| crystal | space group | case | theory | remark | result |
|---|---|---|---|---|---|
| LiSr₂AgO₄ | P4/mmm | - | vdW-DF-C09 | - | volume 14 Å³ per atom |
| GaB₅P₆ | P3m1 | under biaxial strain of +3% in the (101̄0) plane, other dimensions fixed | SevenNet-l3i5 (machine-learned potential) | - | energy relative to the unstrained cell 22.62 meV/atom; mean in-plane stress, positive in tension 8.798 GPa |
| CrHf₂NbN₄ | I4̄m2 | - | r2SCAN | - | energy of formation -1.5 eV per atom |
| C2H8IN | C2/m | - | mTASK | - | calculated band gap 8.1 eV |
| B2 IrAl | Pm-3m | - | vdW-DF-cx | - | volume 14 Å³ per atom |
| HgPbZn2Te4 | C2/m | - | PET-OMAD-S (machine-learned potential) | without LO-TO splitting | top optical phonon 129 cm⁻¹ |
| Ta2MoPd9 | P4/mmm | +3.6% biaxial strain in the (001) plane | r2SCAN | - | density of states within about 0.4 eV of the Fermi level 0.677 states/eV per atom; spin polarisation near the Fermi level 37.22 %; largest spin moment on one atom 2.646 μB |
| C₁₄H₄Cl₆N₄ | P1̄ | - | HSE06+D3(BJ) | doubtful | mean electron mass 4.56 electron masses |
| C₄MnNSe₅ | C2/c | - | HLE16 | - | hole mass (harmonic mean over directions) 2.268 m_e |
| Eu₂HgSeTe₂ | I4/mmm | - | optB88-vdW+U | - | net moment 2.3 μB per atom |
| BaSrLaTaO6 | Cm | - | B1WC | - | onset of strong absorption (10 per μm) 5.741 eV; reflectance at 589 nm 11.66 %; refractive index at 589 nm 2.037; extinction coefficient at 589 nm 0.000; refractive index at 193 nm 2.986; extinction coefficient at 193 nm 0.916 |
| Ge₂Sb₄SeTe₇ | Pm | [010]–[001] shear strain: +2.25% | rev-vdW-DF2 | - | energy relative to the unstrained cell 1.098 meV/atom; shear stress 0.510 GPa |